DFT results

* O diffusion toward the bulk at the Si-terminated NiSi2(111) surface, 2.0 × 10¹⁴ O atoms/cm², from the preferred adsorption site to the preferred site up to 2.58 Å below the surface: RPBE on rescaled rev-vdW-DF2 geometries (remark: not checked against measurements) overall ΔE‡ (no ZPE correction) 1.94 eV
* α-AlF3(01-12) (CN = 5 site), reaction Al* + 3 F* + SiBr4(g) → Al vacancy + AlF2Br(g) + SiFBr3(g) at a top Al atom (originally bonded to 5 F), 1.92 nm² supercell: rev-vdW-DF2//r2SCAN+rVV10 (remark: r2SCAN+rVV10 missed its lab check on which materials etch) overall reaction energy per removed atom 4.52 eV
* (0001) surface of β-Si3N4 bearing 6.0 NH2 and 6.0 NH per square nanometer, band of the bend of NH bonded to two Si (mixed with the Si-N stretch of NH2 bonded to Si; the 3rd highest in wavenumber of 3 such; one mode per cell) at the reacting site after the step N-H* + SiMe2(NMe2)2 → N-SiMe2(NMe2)* + HNMe2, 1.5 nm² surface cell: r2SCAN+rVV10 (remark: such values missed their lab check in r2SCAN+rVV10; the product may have lower forms) harmonic vibrational frequency 861 cm⁻¹
* reaction Sc(CH3NC(CH3)NCH2)* → Sc* + CH3NC(CH3)NCH2* on Al/Sc-terminated Al3Sc(111) precovered with 12.1 N per nm², supercell area of 1.16 nm²: harmonic transition-state theory on r2SCAN+rVV10//rev-vdW-DF2 (remark: the same calculation in rev-vdW-DF2 missed its lab check on clean surfaces' barriers; the surface itself rearranges; the layer rearranges into a higher form than its reference, and a lower one may exist; the layer has a lower arrangement that the search missed; counts from the reactant's rearranged layer; the top may be too high, as its layer is in a higher form than the reactant's; may include a further rebuilding of the surface; only an estimate, as no saddle converged) lg(k_rev/s⁻¹) at 300 °C, site-normalised, unit coverages -5.2